NbCu₃ [P4/nmm], on the lattice of NbAu3
functional: GGA-PBEsol
density of states within about 0.2 eV of the Fermi level: 0.743 states/eV per atom

Sn₂NbS₃Se₃ [P3m1], at 2 GPa
functional: rVV10
density of states within about 0.2 eV of the Fermi level: 0.321 states/eV per atom

TaSi₃CGe₃ [R3m]
functional: GGA-PBEsol
density of states within about 0.2 eV of the Fermi level: 0.386 states/eV per atom

CaAl2Ge2 [P-3m1], on the lattice of YAl2Ge2
functional: r²SCAN
density of states within about 0.2 eV of the Fermi level: 0.132 states/eV per atom